r2SCAN-D4/SMD//B3LYP-D4 run on Ge-Ge bond cleavage in GeH₂(GeH₃)-GeH₃ (a cluster model of germanium) by H₂F₃⁻ in aqueous solution, 3 further explicit waters, etchant at 1 mol/L, direct path with no adduct (remark: this method missed its lab check; ωB97M-V's barriers for Ge and SiGe are far above those from measured etch rates) finished: Gibbs energy barrier at 25 °C (largest rise from the reactants or any minimum reached first) = 141.4 kJ/mol, log10 of the Eyring rate per bond in s⁻¹ (25 °C, 1 mol/L of etchant) = -12.0
DLPNO-CCSD(T)/CBS//B3LYP-D4 plus ωB97M-V/SMD solvation run on wet-etch step in which aqueous OH⁻ breaks the Si-O bond of the SiO₂ cluster model Si(OH)₃-OSi(OH)₃, 1 further explicit water, etchant at 1 mol/L, associative path (remark: this method missed its lab check; with so few waters the separated reactants lie too high, so the etchant seems too reactive) finished: Gibbs energy barrier at 25 °C (largest rise from the reactants or any minimum reached first) = 55.0 kJ/mol, log10 of the Eyring rate per bond in s⁻¹ (25 °C, 1 mol/L of etchant) = 3.2
DLPNO-CCSD(T)/CBS//B3LYP-D4 plus ωB97M-V/SMD solvation run on Si-O bond cleavage in SiF₃-OB(OH)₂ (a borosilicate glass cluster model) by F⁻ in aqueous solution, 3 further explicit waters, etchant at 1 mol/L, associative path (remark: this method missed its lab check) finished: Gibbs energy barrier at 25 °C (largest rise from the reactants or any minimum reached first) = 51.2 kJ/mol, log10 of the Eyring rate per bond in s⁻¹ (25 °C, 1 mol/L of etchant) = 3.8
PBE0-D3(BJ)/SMD//B3LYP-D4 run on the aqueous cleavage of the Ge-Si bond of GeH2(OH)-SiH3 (a cluster model of SiGe) by water, 3 further explicit waters, in pure water, an alternative to the lowest path found, direct path with no adduct (remark: this method missed its lab check; ωB97M-V's barriers for Ge and SiGe are far above those from measured etch rates) finished: Gibbs energy barrier at 25 °C (largest rise from the reactants or any minimum reached first) = 166.3 kJ/mol
ωB97M-V/C-PCM//B3LYP-D4 run on attack of HCl(aq) that breaks the Si–N bond of Si(NHSiH₃)₃-NH₂ (a cluster representing silicon nitride), 3 further explicit waters, etchant at 1 mol/L, its parts already together, an alternative to the lowest path found, direct path with no adduct (remark: this method missed its lab check; ωB97M-V's Si-N barriers are far below those from measured etch rates) finished: Gibbs energy barrier at 25 °C (largest rise from the reactants or any minimum reached first) = 69.5 kJ/mol
ωB97M-V/SMD//B3LYP-D4 run on the aqueous cleavage of the B-O bond of BF2-OSi(OH)3 (a cluster model of borosilicate glass) by F⁻, 3 further explicit waters, etchant at 1 mol/L, associative path (remark: this method missed its lab check; a lower path may exist) finished: Gibbs energy barrier at 25 °C (largest rise from the reactants or any minimum reached first, even off the path) = 133.8 kJ/mol, log10 of the Eyring rate per bond in s⁻¹ (25 °C, 1 mol/L of etchant) = -10.6, log10 of the second-order Eyring rate constant per bond in L mol⁻¹ s⁻¹ (25 °C, dilute limit) = 3.4
ωB97M-V/SMD//B3LYP-D4 run on aqueous-phase Si–H bond breaking induced by F⁻ in the Si(SiH₃)(OH)₂–H cluster representing Si, 3 further explicit waters, etchant at 1 mol/L, an alternative to the lowest path found, associative path (remark: this method missed its lab check) finished: Gibbs energy barrier at 25 °C (largest rise from the reactants or any minimum reached first) = 71.5 kJ/mol
r2SCAN-D4/SMD//B3LYP-D4 run on wet chemical oxidation of the Si-Si bond of Si(OH)₃-SiH₃ (Si cluster model) with aqueous H₂O₂, 4 further explicit waters, etchant at 1 mol/L, an alternative to the lowest path found, multistep oxidation (remark: this method missed its lab check) finished: Gibbs energy barrier at 25 °C (largest rise from the reactants or any minimum reached first) = 53.8 kJ/mol
r2SCAN-D4/SMD//B3LYP-D4 run on Al(OH)₂(H₂O)-NHAl(OH)₂(H₂O) + 2 HF reaction (aqueous, Al-N cleavage, AlN cluster model), 3 further explicit waters, etchant at 1 mol/L, its parts already together, a path on which the metal first binds the new group (remark: this method missed its lab check; rough, as its top isn't a saddle; the metal has fewer neighbors than in many solids, so may react far more easily than its film; the metal may hold too few waters; ωB97M-V's barriers on metals are below measured ones; forms with a further bridge, which can be much lower, were left out) finished: Gibbs energy barrier at 25 °C (largest rise from the reactants or any minimum reached first) = 53.5 kJ/mol, log10 of the Eyring rate per bond in s⁻¹ (25 °C, 1 mol/L of preassociated etchant) = 3.4
ωB97M-V/C-PCM//B3LYP-D4 run on H₃PO₄-promoted aqueous hydrolysis of the Si-Si bond of Si(SiH₃)(OH)₂-SiH₃ (Si cluster model), 3 further explicit waters, etchant at 1 mol/L, an alternative to the lowest path found, associative path (remark: this method missed its lab check) finished: Gibbs energy barrier at 25 °C (largest rise from the reactants or any minimum reached first) = 100.7 kJ/mol
r2SCAN-D4/SMD//B3LYP-D4 run on the aqueous cleavage of the Si-O bond of SiF3-OSiH3 (a cluster model of SiO2) by HCl, 3 further explicit waters, etchant at 1 mol/L, its parts already together, associative path (remark: this method missed its lab check) finished: Gibbs energy barrier at 25 °C (largest rise from the reactants or any minimum reached first) = 79.3 kJ/mol, log10 of the Eyring rate per bond in s⁻¹ (25 °C, 1 mol/L of preassociated etchant) = -1.1
PBE0-D3(BJ)/SMD//B3LYP-D4 run on aqueous cleavage of the Ga-O bond of Ga(OH)2(H2O)-OGa(OH)2(H2O) (a cluster model of Ga2O3) by oxalic acid, 3 further explicit waters, etchant at 1 mol/L, a path on which the metal first binds the new group (remark: this method missed its lab check; the metal has fewer neighbors than in many solids, so may react far more easily than its film; the metal may hold too few waters; ωB97M-V's barriers on metals are below measured ones; forms with a further bridge, which can be much lower, were left out) finished: Gibbs energy barrier at 25 °C (largest rise from the reactants or any minimum reached first) = 51.7 kJ/mol, log10 of the Eyring rate per bond in s⁻¹ (25 °C, 1 mol/L of etchant) = 3.7
ωB97M-V/C-PCM//B3LYP-D4 run on Si–O bond rupture in the Si(NH₂)(OH)₂-OSiH₃ cluster model of silicon oxynitride on acid hydrolysis by H₃O⁺ in aqueous medium, 3 further explicit waters, etchant at 1 mol/L, associative path (remark: this method missed its lab check; probably overstates the barrier, as another protonated group would leave first) finished: Gibbs energy barrier at 25 °C (largest rise from the reactants or any minimum reached first) = 31.3 kJ/mol, log10 of the Eyring rate per bond in s⁻¹ (25 °C, 1 mol/L of etchant) = 7.3
PBE0-D3(BJ)/SMD//B3LYP-D4 run on aqueous cleavage of the Si-O bond of SiH3-OSiH3 (a cluster model of hydrogen silsesquioxane) by water (helped by H3PO4), 3 further explicit waters, etchant at 1 mol/L, an alternative to the lowest path found, associative path (remark: this method missed its lab check) finished: Gibbs energy barrier at 25 °C (largest rise from the reactants or any minimum reached first) = 74.8 kJ/mol
r2SCAN-D4/SMD//B3LYP-D4 run on the aqueous cleavage of the Ti-O bond of Ti(OH)3-OSi(OH)3 (a cluster model of a silicate of Ti) by F⁻, 3 further explicit waters, etchant at 1 mol/L, a path on which the metal first binds the new group (remark: this method missed its lab check; the metal has fewer neighbors than in many solids, so may react far more easily than its film; the metal may hold too few waters; ωB97M-V's barriers on metals are below measured ones; forms with a further bridge, which can be much lower, were left out) finished: Gibbs energy barrier at 25 °C (largest rise from the reactants or any minimum reached first) = 38.2 kJ/mol, log10 of the Eyring rate per bond in s⁻¹ (25 °C, 1 mol/L of etchant) = 6.1
ωB97M-V/C-PCM//B3LYP-D4 run on the aqueous cleavage of the Si-N bond of Si(OH)3-NHSiH3 (a cluster model of silicon nitride) by acid hydrolysis with H3O⁺, 3 further explicit waters, etchant at 1 mol/L, associative path (remark: this method missed its lab check; ωB97M-V's Si-N barriers are far below those from measured etch rates) finished: Gibbs energy barrier at 25 °C (largest rise from the reactants or any minimum reached first) = 43.0 kJ/mol, log10 of the Eyring rate per bond in s⁻¹ (25 °C, 1 mol/L of etchant) = 5.3